Compound & Space group & Method & Result \\
\hline
GaB2F7 & P1 & r²SCAN+D4 & calculated least direct gap 6.08 eV \\
SrIr$_{6}$Sb$_{4}$ & P$\bar{6}$m2 & DFT-r2SCAN & net moment 0.00 μB per atom \\